Hf4P5 (I4/m, No. 87)
functional: r2SCAN
formation energy: -1.23 eV/atom

Mn2Ga5 (P4/mbm), (100) surface, 4.3 Å film
functional: PBEsol
remark: doubtful
spin polarisation near the Fermi level: -29.05 %

Sn2PtS6 (C2/m)
functional: optB86b-vdW
remark: doubtful: it includes the strain energy of another functional's geometry
formation energy: -0.56 eV/atom

Al3MoNbTi3 (P4mm, No. 99), Ge(Al) defect (next to 4 Al, 4 Nb and 4 Ti), 1 of 12 replaced
functional: TASK
density of states within about 0.4 eV of the Fermi level: 0.759 states/eV per atom

Ag12MgSn3 (P4/mmm, No. 123)
functional: r2SCAN-L
density of states within about 0.4 eV of the Fermi level: 0.313 states/eV per atom

Hf3S3Se2Te, S(Se)⁰ defect (site 1 of 2) in a sheet, 27 atoms per supercell
functional: PBEsol
work function: 5.07 eV

AgCo2F8Ga (Cmmm, No. 65), Pb(Ag) defect, 1 of 4 replaced
functional: r2SCAN
remark: not the ground state
net spin moment of the cell: 23 μB
largest spin moment on one atom: 2.597 μB

Cu2Nb(10-10) (P6_3/mmc, No. 194), thickness t = 4.2 Å
functional: r2SCAN+SOC
work function: 3.92 eV

Heusler TiNi2Ga (Fm-3m), (110) surface, 8.2 Å film
functional: r2SCAN
work function: 4.31 eV

LaMgRu (P-62m, No. 189)
functional: MACE-MPA-0 (machine-learned potential)
formation energy: -0.21 eV/atom

Cs2NaScH6 (Fm-3m), neutral Na-on-Sc antisite, 40-atom cell, from the pure elements
functional: HSE06
formation energy: 6.79 eV

Co4CuTi5(110) (P4/mmm, No. 123), thickness t = 8.3 Å
functional: r2SCAN
remark: doubtful
surface energy: 2.15 J/m2

SrCaNb2O6 (I-42m), (100) surface, 11.2 Å film
functional: vdW-DF-C09
density of states within about 0.2 eV of the Fermi level: 0.355 states/eV per atom

Ir3Ru2Zn(101) (P4/mmm, No. 123), thickness t = 13.1 Å
functional: HSE06
computed band gap: 0.00 eV

Cu3Ir4O12 (Im-3, No. 204), Rh(Ir) defect, 1 of 8 replaced
functional: r2SCAN-L
density of states within about 0.4 eV of the Fermi level: 0.747 states/eV per atom
largest spin moment on one atom: 0.021 μB

Ni5Ga2Si (I4/mmm), (100) surface, 3.6 Å film
functional: PBEsol
remark: doubtful
density of states within about 0.2 eV of the Fermi level: 0.728 states/eV per atom

AcBr2I (Cmcm, No. 63), V(Br)⁰ defect, 24 atoms per supercell
functional: rVV10
net spin moment of the cell: 1 μB
largest spin moment on one atom: 0.093 μB

Ag2Al9Ca3 (C2/m, No. 12), N(i)⁰ defect, 28-atom cell, μ_i = μ_i(pure element)
functional: MS-PBEl
remark: doubtful: it includes the strain energy of another functional's geometry
formation energy: -0.62 eV

Pb3Se2SnTe2(010) (Cm, No. 8), thickness t = 11.0 Å
functional: PBEsol
surface energy: 0.41 J/m2

Sn5STe4 (C2/m)
functional: HSE06
computed gap between filled and empty levels: 0.080 eV

rhombohedral BiFeO3, Ta(Bi) defect, 1 of 8 replaced
functional: PBEsol
remark: doubtful
net spin moment of the cell: 0.498 μB
largest spin moment on one atom: 3.497 μB

BaAuZn2Ge (I4mm), neutral Zn vacancy, 25-atom cell
functional: r2SCAN+SOC
density of states within about 0.4 eV of the Fermi level: 0.345 states/eV per atom

AuS4V2 (Imm2, No. 44)
functional: r2SCAN-L
density of states within about 0.2 eV of the Fermi level: 0.741 states/eV per atom

kesterite Cu2S4SnZn, Bi(Cu) defect (site 1 of 2), 1 of 10 replaced
functional: LDA
remark: doubtful: it includes the strain energy of another functional's geometry
substitution energy: 2.84 eV

O6Pb2RuSc (P2_1/c, No. 14), Pb(Sc)⁰ defect, 40 atoms per supercell
functional: HSE06
remark: not the ground state
net spin moment of the cell: 11 μB
largest spin moment on one atom: 1.675 μB

Au5Cu4Mg(101) (P4/mmm, No. 123), thickness t = 12.4 Å
functional: r2SCAN+SOC
computed band gap: 0.00 eV

AgLa3O6 (P2/m, No. 10)
functional: r2SCAN
volume: 15.4 Å³/atom

MgSc2In (Fm-3m), Zn substituting for Mg, 1 in 8
functional: SG4
remark: doubtful: it includes the strain energy of another functional's geometry
substitution energy: -0.47 eV

Hf3S2Se6Ti (P3m1, No. 156), V(Hf)⁰ defect (site 1 of 3), 48-atom cell, μ_i = μ_i(pure element)
functional: PET-OMat-S+D3(BJ) (machine-learned potential)
formation energy: 6.84 eV

Cl6InMgV (P312, No. 149)
functional: r2SCAN
remark: doubtful: the run may have ended in a false, metastable or unconverged electronic or spin state
formation energy: -1.64 eV/atom

S4SnZr (Cm, No. 8), nanosheet, layer count 4
functional: HSE06+D3
cleavage energy: 0.24 J/m2

LaSiZn3 (Fmm2, No. 42)
functional: r2SCAN
bulk modulus: 85 GPa